Crystal  Case  Theory  Remark  Result
am-InGaZnO4  Zn atom (bonded to 5 O; 2.68 Å from the defect) at interstitial H (charge -1; as a hydroxyl; nearest metals Zn at 2.5 Å, Ga at 2.6 Å, Ga at 2.6 Å, Zn at 2.7 Å and In at 3.0 Å)  LAK on r²SCAN geometries  such values missed their lab check; a learned potential made the glass; it may ionize in a larger cell; metals trap two of the electrons, and in HSE06 such forms are almost never as stable as charge +1; includes a lasting rearrangement of the glass  ⁶⁷Zn quadrupole coupling constant (C_Q) 16.8 MHz
dehydrated amorphous SiO2 with strained, exposed Si sites and 1.4 free OH/nm²  C atom (bonded to 2 H and 2 C; C-C 1.52 to 1.53 Å; one of 2 alike) of intact adsorbed HexSH, at a coverage of 0.69/nm²  r²SCAN ΔSCF on r²SCAN+rVV10 geometries  its lab check passed, but had no case like this; one small patch, and a learned potential made the glass; the surface is metastable, as it has a lower form  EB(C 1s) (adsorbate-free surface E_vac = 0, calibrated to one experimental line) 290.22 eV
P-doped Si3Ge (P-4m2) with 12.5% of the Ge sites substituted (1.5×10²¹ cm⁻³)  ordered alloy, neutral dopants in a periodic supercell, undoped r2SCAN lattice parameters, without SOC  LAK on r²SCAN geometries  the same calculation in HSE06 missed its lab check; the sampled k-points may miss some valleys  electron effective mass from the plasma frequency (undoped host in jellium, same n) 0.473 mₑ; bare free-carrier plasmon energy of the impurity-free host with the same number of added electrons in jellium 2.10 eV
otherwise Br-passivated Si(001)-2×1 surface  reaction SiH4(g) → SiH3* + H* (dissociative adsorption) at the two atoms of one dimer (bare Si and bare Si), 2.36 nm² supercell  transition-state theory on HSE06-D3(BJ)//r²SCAN+rVV10 with a ωB97M-V cluster correction  r2SCAN+rVV10 missed its lab check on barriers  log k (base 10, s⁻¹) referenced to the adsorbed state, T = 800 °C 10.7; log k (base 10, s⁻¹) referenced to the adsorbed state, T = 1000 °C 10.9
Al-substituted rutile TiO2 (16-f.u. supercell, 2 Al_Ti, 1 oxygen vacancy)  lowest arrangement found, (101) film strained 50% of the way to the lattice of MoO2, space group P1, the ideal rutile cell's axes, single domain at 0 K and fixed strain  GGA-PBEsol  the same calculation in r2SCAN+rVV10 missed its lab check; the rutile cell can't hold a distortion that may lower it; for one orientation of the dopants; seems to include a switch that may be irreversible; the cell is polar, so this may be a frozen ferroelectric's response; undoped rutile TiO2 comes out much too soft  large-signal out-of-plane permittivity over ±1 MV/cm 246; out-of-plane ΔP at 1 MV/cm (stiffer polarity) 9.79 μC/cm²; ESD (1 MV/cm, field normal to film, stiffer sense) 4.32 J/cm³
Mo(110) with an ordered (2×1) O adlayer in triply coordinated sites at θ = 1/2  reaction NH3 → NH2* + H* (dissociative adsorption), 1.12 nm² supercell  r²SCAN+rVV10  this method missed its lab check on barriers  transition-state energy relative to the adsorbed state 1.00 eV; transition state energy with respect to the isolated reactants -0.19 eV; backward reaction barrier 0.66 eV
HF-exposed a-HfO2 (initially 6.7 OH/nm²), HF uptake 6.7 nm⁻²  removal of one surface atom as HfF4(g), 1.20 nm² supercell  HSE06//r²SCAN+rVV10  not checked against measurements; a rebuilt layer, which a real surface needn't reach; an upper bound; one patch of a glass that a learned potential made  removal energy of the most easily removed site found, with surface species providing any ligands 4.98 eV
adsorbed TaBr5 on bare Cu(111)  undissociated, 1.14 molecules/nm²  r²SCAN+rVV10  -  adsorption-induced deformation energy of the surface 0.13 eV; deformation energy of the adsorbate 1.98 eV; ΔE_int of the deformed adsorbate and slab -4.46 eV; ΔEc,nl on adsorption (nonlocal dispersion term) -0.96 eV; adsorption-induced change in zero-point energy 0.00 eV; top harmonic vibrational wavenumber of the adsorbate 238 cm-1